Computed values

At the rev-vdW-DF2 level, the reaction Ru(C6H6)(chd)* → Ru(cyclo[CH2CHCHCHCHCH])(C6H6)* + H* on Ru(0001) precovered with 3.8 NH per nm² (1.59 nm² cell, chd: 1,3-cyclohexadiene) shows a d(C–H) at the transition state for the bond being cleaved of 1.60 Å, a TS imaginary mode frequency with a frozen slab (absolute value) of 919 cm-1, a net atomic Bader charges summed over the adsorbate in the transition state of -0.15 e and an E_ZPE(TS) − E_ZPE(IS) of -0.11 eV.